DFT results

Pt2PdFeO6 (Cmmm) was studied in r2SCAN+U and HSE06, where its static relative permittivity equals 10.9.

Within r2SCAN with spin–orbit coupling, MgTa2S4 (Imm2) (remark: The undoped crystal's own electrons and holes change the coefficient by 10 μV/K or more up to 10¹⁸ per cm³ at 300 K, up to 10¹⁹ at 600 K and up to 10²⁰ at 900 K, and the second set's often at heavier doping and lower temperature too. Those values, of which some even have their sign reversed, hang on the gap, and on giving electrons and holes the same relaxation time. r2SCAN usually makes a gap too narrow. HSE06 gives these bands a gap of 0.48 eV) is found to have a S (undoped, 300 K) of -97 μV/K, a S (undoped, 600 K) of -77 μV/K and a S (undoped, 900 K) of -55 μV/K.

Within DFT (r2SCAN), Mg2LaH7 (P4_12_12) (remark: without LO-TO splitting) is found to have a top zone-centre optical mode of 1321 cm-1.

Within DFT (r2SCAN), Sn2Zn2Ba (P4/nmm) is found to have a plasma energy ħω_p of 4.7 eV, a root mean square electron velocity on the Fermi surface of 0.96 ×10⁶ m/s, an electron–phonon coupling-weighted log-average phonon energy ħω_log of 8.6 meV, a coupling-weighted RMS phonon energy of 12 meV, a product λ⟨ω²⟩ of electron-phonon coupling strength and mean-square phonon energy of 49 meV² and a λ-weighted median phonon energy of 9.0 meV.

BiSrO3 (C2/m) was studied in DFT (r2SCAN), where its strongest IR peak position equals 436 cm-1, its maximum IR mode intensity equals 886 km/mol, its summed IR intensity ΣI_IR equals 5136 km/mol and its highest polar LO phonon frequency equals 562 cm-1.

Within HSE06 with spin–orbit coupling, valence-band holes in Li3B7O12 (P-1) (remark: The holes are so heavy that they may hop rather than move in bands, which the calculation assumes) is found to have a Seebeck coefficient S at T = 900 K and doping concentration 1e+18 cm⁻³ of 779 μV/K, a Seebeck coefficient S at T = 900 K and doping concentration 1e+19 cm⁻³ of 580 μV/K, a Seebeck coefficient S at T = 900 K and doping concentration 1e+20 cm⁻³ of 382 μV/K and a Seebeck coefficient S at T = 900 K and doping concentration 1e+21 cm⁻³ of 182 μV/K.

Al3AgAs2Te2 (P-4m2) was studied in r2SCAN+rVV10, where its average phonon frequency of the Ag atoms equals 82 cm-1, its average phonon frequency of the Al atoms equals 292 cm-1, its average phonon frequency of the As atoms equals 170 cm-1 and its average phonon frequency of the Te atoms equals 111 cm-1.

Zn3Y (Pnma) was studied in DFT (r2SCAN), where its superconducting energy gap equals 0.050 meV, its London penetration length equals 63 nm, its SC coherence length (ξ) equals 1500 nm, its renormalized Sommerfeld coefficient γ_0(1 + λ_ep) equals 5.5 mJ/(K² mol of formula units), its total DOS at the Fermi level (both spins) equals 0.41 per eV per atom and its plasma energy ħω_p equals 3.8 eV.

Within HSE06 with spin–orbit coupling, AlHg2AgSe4 (I-42m) is found to have an intrinsic charge-carrier density (n_i, 600 K) of 2.5e+15 cm^-3 and an intrinsic charge-carrier density (n_i, 900 K) of 1.1e+17 cm^-3.

PtMnGeO6 (P-31c) (at 300 K) was studied in r2SCAN+U, where its median mean free path of heat-carrying phonons equals 52 nm, its median group velocity of heat-carrying phonons equals 3.5 km s⁻¹ and its median phonon lifetime (heat-carrying modes) equals 14 ps.

Within r2SCAN and r2SCAN+rVV10, Sr3Ba3As4P2 (P-62m) is found to have an optical dielectric constant of 7.12, an ionic part of the relative permittivity of 5.00, a refraction index of 2.67, a refractive index anisotropy (Δn) of 0.490, a reflectivity below the band gap of 0.207 and an electronic part of the polarisability (α_el) of 62.1 Å³ per formula unit.

Within DFT (r2SCAN), Al2GeSe (I-42d) (remark: signs depend on the cell's orientation) is found to have an e14 of 0.24 C/m2 and an e36 of 0.19 C/m2.

Within r2SCAN with spin–orbit coupling, valence-band holes in Y4N2Te2Se (C2/m) (remark: The undoped crystal's own electrons and holes change the coefficient by 10 μV/K or more up to 10¹⁸ per cm³ at 600 K and up to 10¹⁹ at 900 K, and the second set's often at heavier doping and lower temperature too. Those values hang on the gap, and on giving electrons and holes the same relaxation time. r2SCAN usually makes a gap too narrow. HSE06 gives these bands a gap of 1.05 eV) is found to have a maximum S²σ/τ at 300 K of 11 ×10¹⁰ W/(m K² s), a maximum S²σ/τ at 600 K of 25 ×10¹⁰ W/(m K² s) and a maximum S²σ/τ at 900 K of 36 ×10¹⁰ W/(m K² s).

Within DFT (r2SCAN), orthorhombic Cu2BaS2 is found to have a mean α_L (100 K) of 17.0 ×10⁻⁶ K⁻¹, a mean α_L (200 K) of 21.0 ×10⁻⁶ K⁻¹, a mean α_L (300 K) of 23.0 ×10⁻⁶ K⁻¹, a mean α_L (400 K) of 23.0 ×10⁻⁶ K⁻¹, a mean α_L (500 K) of 23.0 ×10⁻⁶ K⁻¹ and a mean α_L (700 K) of 23.0 ×10⁻⁶ K⁻¹.

Measurements on Gd2O3 (C2/m) find a linear thermal expansion coefficient of 10.5 10⁻⁶/K (monoclinic, mean). monoclinic Gd2O3 (C2/m) was studied in DFT (r2SCAN), where its α_V/3 at 300 K equals 8.3 ×10⁻⁶ K⁻¹, its mean coefficient of linear thermal expansion from 300 to 1000 K equals 9.3 ×10⁻⁶ K⁻¹, its fully quasi-harmonic thermal expansion coefficient at 300 K equals 8.6 ×10⁻⁶ K⁻¹, its mode-averaged Grüneisen parameter ⟨γ⟩ at T = 300 K equals 1.45, its rate of pressure rise with temperature at constant volume at 300 K equals 3.5 MPa/K and its ΔV_ZP/V_static equals 0.59 % of volume.

Within DFT (r2SCAN), HfY2N3 (P-3m1) is found to have a superconducting energy gap of 0.061 meV, a London penetration length of 45 nm, a SC coherence length (ξ) of 2200 nm, a renormalized Sommerfeld coefficient γ_0(1 + λ_ep) of 3.5 mJ/(K² mol of formula units), a total DOS at the Fermi level (both spins) of 0.18 per eV per atom and a plasma energy ħω_p of 5.2 eV.